First-principles data

At the r²SCAN shifted to the HSE06 gap level, KNa2IrO4 [I-4] shows a n(E ⊥ c) at 589 nm of 2.35 and a RI at 589 nm (along c) of 1.64.

According to r²SCAN+rVV10 shifted to the HSE06 gap, orthorhombic Rh2PdCs2S4 [Fmmm] has an a-axis refractive index at 589 nm of 2.91, an index of refraction along b at a wavelength of 589 nm of 2.95 and a RI at 589 nm (along c) of 2.59.

According to r²SCAN+rVV10 shifted to the HSE06 gap, monoclinic Pr2CeNa3S6 [C2/m] has a n(589 nm, E ⊥ ab) of 2.07, an a-axis refractive index at 589 nm of 2.19 and an index of refraction along b at a wavelength of 589 nm of 2.19.

At the r²SCAN+rVV10 shifted to the HSE06 gap level, monoclinic UCa2Tl3S6 [C2/m] shows an a-axis refractive index at 589 nm of 2.65, an index of refraction along b at a wavelength of 589 nm of 2.66 and a n(589 nm, E ⊥ ab) of 2.79.

According to r²SCAN shifted to the HSE06 gap, monoclinic AgLa3O6 [P2/m] has a refractive index at 589 nm in a direction 46° from the a axis of 2.06, an index of refraction at 589 nm for light polarized 32° from the c-axis of 2.45 and an index of refraction along b at a wavelength of 589 nm of 2.52.

According to r²SCAN+rVV10 shifted to the HSE06 gap, orthorhombic BPSe4 [I222] has an a-axis refractive index at 589 nm of 2.99, an index of refraction along b at a wavelength of 589 nm of 2.42 and a RI at 589 nm (along c) of 2.44.

At the r²SCAN shifted to the HSE06 gap level, tetragonal TaTlRb2O4 [I-4] shows a n(E ⊥ c) at 589 nm of 1.88 and a RI at 589 nm (along c) of 1.87.

According to r²SCAN+rVV10 shifted to the HSE06 gap, RbNdIn2I6 [R3] has a n(E ⊥ c) at 589 nm of 2.31 and a RI at 589 nm (along c) of 2.23.

At the r²SCAN+rVV10 shifted to the HSE06 gap level, triclinic C22H34MnN6O12 [P-1] shows a n (λ = 589 nm, E at 34° to b) of 1.57, a n (λ = 589 nm, E at 56° to b) of 1.72 and an index of refraction at 589 nm for light polarized 21° from the c-axis of 1.79.

At the r²SCAN+rVV10 shifted to the HSE06 gap level, monoclinic AcLaNa2Te4 [P2/m] shows a refractive index along a* (λ = 589 nm) of 2.72, an index of refraction along b at a wavelength of 589 nm of 2.90 and a RI at 589 nm (along c) of 2.90.

At the r²SCAN+rVV10 shifted to the HSE06 gap level, orthorhombic AuCsPo [Pmma] shows an a-axis refractive index at 589 nm of 4.06, an index of refraction along b at a wavelength of 589 nm of 2.28 and a RI at 589 nm (along c) of 3.80.

At the r²SCAN shifted to the HSE06 gap level, Sr2BiPuO6 [C2/m] shows a n (λ = 589 nm, E at 10° to b) of 2.39, an index of refraction at 589 nm for light polarized 8° from the c-axis of 2.42 and a refractive index at 589 nm in a direction 44° from the a axis of 2.46.

According to r²SCAN+rVV10 shifted to the HSE06 gap, orthorhombic PtK2Se2 [Immm] has an a-axis refractive index at 589 nm of 2.98, an index of refraction along b at a wavelength of 589 nm of 2.61 and a RI at 589 nm (along c) of 2.08.

According to r²SCAN+rVV10 shifted to the HSE06 gap, triclinic C14H18ClNO2 [P-1] has a n (λ = 589 nm, E at 41° to b) of 1.58, a refractive index at 589 nm in a direction 40° from the a axis of 1.71 and an index of refraction at 589 nm for light polarized 17° from the c-axis of 1.79.

At the r²SCAN+rVV10 shifted to the HSE06 gap level, C12H20O2 [P21] shows an index of refraction along b at a wavelength of 589 nm of 1.64, a refractive index at 589 nm in a direction 41° from the a axis of 1.64 and an index of refraction at 589 nm for light polarized 32° from the c-axis of 1.69.

According to r²SCAN+rVV10 shifted to the HSE06 gap, C12H8F2N2O2 [P-1] has a refractive index at 589 nm in a direction 41° from the a axis of 1.49, a n (λ = 589 nm, E at 36° to b) of 2.02 and an index of refraction at 589 nm for light polarized 44° from the c-axis of 2.19.

At the r²SCAN+U+rVV10 shifted to the HSE06 gap level, trigonal Mn2PbCsCl8 [P-3] shows a n(E ⊥ c) at 589 nm of 1.65 and a RI at 589 nm (along c) of 1.94.

At the r²SCAN shifted to the HSE06 gap + spin-orbit coupling level, orthorhombic PaLaLiN3 [Cmcm] shows an a-axis refractive index at 589 nm of 3.08, an index of refraction along b at a wavelength of 589 nm of 2.84 and a RI at 589 nm (along c) of 2.72.

At the r²SCAN shifted to the HSE06 gap level, monoclinic Tm4N2S3 [C2/m] shows an index of refraction at 589 nm for light polarized 50° from the c-axis of 2.47, a refractive index at 589 nm in a direction 12° from the a axis of 2.53 and an index of refraction along b at a wavelength of 589 nm of 2.54.

At the r²SCAN+rVV10 shifted to the HSE06 gap level, Cs2Sc2TiSe6 [C2/m] shows a n(589 nm, E ⊥ ab) of 2.67, an index of refraction along b at a wavelength of 589 nm of 3.07 and an a-axis refractive index at 589 nm of 3.08.

According to r²SCAN+rVV10 shifted to the HSE06 gap, monoclinic VNaCs2Se4 [P2_1/m] has a refractive index at 589 nm in a direction 28° from the a axis of 2.65, an index of refraction at 589 nm for light polarized 27° from the c-axis of 2.74 and an index of refraction along b at a wavelength of 589 nm of 2.98.

At the r²SCAN shifted to the HSE06 gap level, hexagonal Ta7Cu3O19 [P6_3/m] shows a n(E ⊥ c) at 589 nm of 2.39 and a RI at 589 nm (along c) of 2.49.

At the r²SCAN+rVV10 shifted to the HSE06 gap level, monoclinic CdRb2Br4 [P2_1/m] shows an index of refraction along b at a wavelength of 589 nm of 1.74, a refractive index along a* (λ = 589 nm) of 1.75 and a RI at 589 nm (along c) of 1.76.

At the r²SCAN shifted to the HSE06 gap level, monoclinic AlBeH5 [C2/c] shows a refractive index at 589 nm in a direction 3° from the a axis of 1.83, an index of refraction along b at a wavelength of 589 nm of 1.83 and a refractive index (589 nm, nearly ⊥ ab plane) of 1.88.

At the r²SCAN shifted to the HSE06 gap level, tetragonal GaGeV8S16 [P-4m2] shows a n(E ⊥ c) at 589 nm of 3.48 and a RI at 589 nm (along c) of 3.01.

At the r²SCAN+rVV10 shifted to the HSE06 gap level, LiAu2F8 [C2/m] shows a refractive index at 589 nm in a direction 50° from the a axis of 0.71, an index of refraction at 589 nm for light polarized 36° from the c-axis of 1.22 and an index of refraction along b at a wavelength of 589 nm of 1.66.

At the r²SCAN+rVV10 shifted to the HSE06 gap level, hexagonal AgBaAs [P6_3/mmc] shows a n(E ⊥ c) at 589 nm of 4.56 and a RI at 589 nm (along c) of 3.62.

According to r²SCAN shifted to the HSE06 gap, orthorhombic SnNaCsF6 [Pbcn] has an a-axis refractive index at 589 nm of 1.44, an index of refraction along b at a wavelength of 589 nm of 1.44 and a RI at 589 nm (along c) of 1.43.

According to r²SCAN+rVV10 shifted to the HSE06 gap, monoclinic Hg2P2Se6 [C2/c] has a n(589 nm, E ⊥ ab) of 2.94, an a-axis refractive index at 589 nm of 3.56 and an index of refraction along b at a wavelength of 589 nm of 3.61.

According to r²SCAN shifted to the HSE06 gap, tetragonal Pa2LiKS5 [I4/mcm] has a n(E ⊥ c) at 589 nm of 1.80 and a RI at 589 nm (along c) of 2.49.

According to r²SCAN shifted to the HSE06 gap, CaLa2O4 [Pnma] has an a-axis refractive index at 589 nm of 2.04, an index of refraction along b at a wavelength of 589 nm of 2.06 and a RI at 589 nm (along c) of 2.01.

At the r²SCAN shifted to the HSE06 gap level, monoclinic CoPSe (cobalt phosphoselenide) [P2_1/c] shows an index of refraction at 589 nm for light polarized 39° from the c-axis of 4.94, an index of refraction along b at a wavelength of 589 nm of 4.95 and a refractive index at 589 nm in a direction 24° from the a axis of 5.43.